{"compound": "monoclinic BaCaAg2Zn2", "space_group": "C2/m, monoclinic", "system": "Mg_Ca center, sublattice concentration 1/4", "method": "DFT (r2SCAN)", "substitution energy E_sub [eV]": 0.41}
{"compound": "tetragonal Cd3SnS4", "space_group": "P4/mmm, tetragonal", "system": "P_S center (next to 5 Cd and 1 Sn), sublattice concentration 1/16", "method": "r²SCAN-L", "remark": "doubtful: it includes the strain energy of another functional's geometry", "substitution energy E_sub [eV]": 1.39}
{"compound": "tetragonal Ca3Mg4Sc", "space_group": "P4/mmm, tetragonal", "system": "Ba_Ca center (next to 5 Ca, 8 Mg and 1 Sc), sublattice concentration 1/12", "method": "DFT (LDA)", "remark": "doubtful: it includes the strain energy of another functional's geometry", "substitution energy E_sub [eV]": 0.16}
{"compound": "WSi2C3", "space_group": "P3m1", "system": "N substituting for C (next to 4 Si), 1 in 12", "method": "DFT (PBEsol)", "substitution energy E_sub [eV]": -1.70}
{"compound": "scandium aluminate perovskite", "system": "Cd_Sc center, sublattice concentration 1/8", "method": "MACE-MPA-0 (machine-learned potential)", "substitution energy E_sub [eV]": 7.31}
{"compound": "orthorhombic WMoRu5Co", "space_group": "Amm2, orthorhombic", "system": "Pd_Co center, sublattice concentration 1/4", "method": "BEEF-vdW", "remark": "doubtful: it includes the strain energy of another functional's geometry", "substitution energy E_sub [eV]": 0.00}
{"compound": "orthorhombic barium gallate (BaGa2O4)", "space_group": "Ama2, orthorhombic", "system": "Ge_Ga center, sublattice concentration 1/12", "method": "optB88-vdW", "remark": "doubtful: it includes the strain energy of another functional's geometry", "substitution energy E_sub [eV]": 1.76}
{"compound": "Sr3BSbO3", "space_group": "P63/mmc", "system": "Ge substituting for Sb, 1 in 6", "method": "SevenNet-0+D3(BJ) (machine-learned potential)", "substitution energy E_sub [eV]": 1.17}
{"compound": "monoclinic Zr6N", "space_group": "C2/m, monoclinic", "system": "P_N center, sublattice concentration 1/4", "method": "r²SCAN+SOC", "remark": "doubtful: it includes the strain energy of another functional's geometry", "substitution energy E_sub [eV]": 2.10}
{"compound": "cubic Ni6In2N", "space_group": "Fm-3m, cubic", "system": "Ge_In center, sublattice concentration 1/8", "method": "DFT (PBEsol)", "substitution energy E_sub [eV]": -0.14}
{"compound": "SnGe5Si2", "space_group": "P3m1", "system": "As substituting for Si (site 4 of 4), 1 in 12", "method": "DFT (PBEsol)", "substitution energy E_sub [eV]": 0.41}
{"compound": "tetragonal CrPd6Ga", "space_group": "P4/mmm, tetragonal", "system": "Co_Pd center (next to 4 Cr and 8 Pd), sublattice concentration 1/24", "method": "DFT (PBEsol)", "substitution energy E_sub [eV]": 0.69}
{"compound": "karrooite (magnesium dititanate)", "system": "W_Mg center, sublattice concentration 1/6", "method": "DFT (PBEsol)", "substitution energy E_sub [eV]": 4.85}
{"compound": "trigonal Zr2Sn3S10", "space_group": "P-3m1, trigonal", "system": "Bi_Sn center (site 2 of 2), sublattice concentration 1/9", "method": "rVV10", "substitution energy E_sub [eV]": 1.13}
{"compound": "monoclinic Rb2Li2ThO4", "space_group": "C2/m, monoclinic", "system": "N_O center (4-fold site), sublattice concentration 1/16", "method": "DFT (PBEsol)", "substitution energy E_sub [eV]": 5.35}
{"compound": "Ga4Al3P2As5", "space_group": "R3m", "system": "In substituting for Ga (site 3 of 4), 1 in 12", "method": "SCAN+rVV10", "remark": "doubtful: it includes the strain energy of another functional's geometry", "substitution energy E_sub [eV]": 0.36}